Calculated properties

Compound; Symmetry; Theory; Result
hafnium nickel boride (HfNiB4); Pbam; r2SCAN; "Hf-site V_zz -3.59 ×10²¹ V/m²; asymmetry parameter η of the Hf EFG tensor 0.99; magnitude of e²qQ/h at the Hf site 293 MHz; highest pure quadrupole resonance frequency of hafnium 56.1 MHz; Ni-site V_zz 3.05 ×10²¹ V/m²; asymmetry parameter η of the Ni EFG tensor 0.38"
strontium rhodium germanide (Sr2RhGe); R3m; r2SCAN+rVV10; "Rh-site V_zz 8.50 ×10²¹ V/m²; asymmetry parameter η of the Rh EFG tensor 0.00; Ge-site V_zz 11.0 ×10²¹ V/m²; asymmetry parameter η of the Ge EFG tensor 0.00; magnitude of e²qQ/h at the Ge site 52.1 MHz; highest pure quadrupole resonance frequency of germanium 8.69 MHz"
radium lanthanum zinc sulfide (RaLa2ZnS5); I4/mcm; r2SCAN+rVV10; "Zn-site V_zz -2.90 ×10²¹ V/m²; asymmetry parameter η of the Zn EFG tensor 0.00; magnitude of e²qQ/h at the Zn site 8.56 MHz; highest pure quadrupole resonance frequency of zinc 2.57 MHz"
Zr3Co; Cmcm; r2SCAN; "Co-site V_zz 7.57 ×10²¹ V/m²; asymmetry parameter η of the Co EFG tensor 0.09; magnitude of e²qQ/h at the Co site 76.9 MHz; highest pure quadrupole resonance frequency of cobalt 16.5 MHz"
barium copper palladium fluoride (BaCuPdF6); C2; r2SCAN+U; "Ba-site V_zz -6.35 ×10²¹ V/m²; asymmetry parameter η of the Ba EFG tensor 0.30; magnitude of e²qQ/h at the Ba site 36.3 MHz; highest pure quadrupole resonance frequency of barium 18.4 MHz; Cu-site V_zz -25.9 ×10²¹ V/m²; asymmetry parameter η of the Cu EFG tensor 0.01"
lithium plutonium zirconium selenide (LiPuZrSe4); Imma; r2SCAN+rVV10; "Li-site V_zz 0.01 ×10²¹ V/m²; Zr-site V_zz -3.27 ×10²¹ V/m²; asymmetry parameter η of the Zr EFG tensor 0.78; magnitude of e²qQ/h at the Zr site 13.9 MHz; highest pure quadrupole resonance frequency of zirconium 3.82 MHz"
barium nickel scandium oxide (BaNi2Sc8O15); Cmc21; r2SCAN+U; "Ba-site V_zz -11.5 ×10²¹ V/m²; asymmetry parameter η of the Ba EFG tensor 0.47; magnitude of e²qQ/h at the Ba site 65.5 MHz; highest pure quadrupole resonance frequency of barium 33.9 MHz; Ni-site V_zz 0.94 ×10²¹ V/m²; asymmetry parameter η of the Ni EFG tensor 0.30"
BiCO3; R-3m; r2SCAN+rVV10; "Bi-site V_zz -164 ×10²¹ V/m²; asymmetry parameter η of the Bi EFG tensor 0.00; magnitude of e²qQ/h at the Bi site 1675 MHz; highest pure quadrupole resonance frequency of bismuth 279 MHz; C-site V_zz 3.76 ×10²¹ V/m²; asymmetry parameter η of the C EFG tensor 0.00"